Simulation summary

Si self-diffusion along the Σ19 (331)[1-10] symmetric tilt grain boundary in diamond-cubic Si, charge 0 / HSE (remark: not checked against measurements; not relaxed in its magnetic state) / formation energy of the Si vacancy: 3.07 eV